Computed values

Crystal & Symmetry & System & Theory & Result \\
\hline
TiCoSi & Pnma & (001) surface plane, 10.2 Å film & GGA-PBEsol & E_surf 3.01 J m⁻² \\
HfMoCN & P3m1 & (112̄0) surface plane, 9.0 Å film & GGA-PBE & density of states within about 0.2 eV of the Fermi energy 0.581 states/eV per atom \\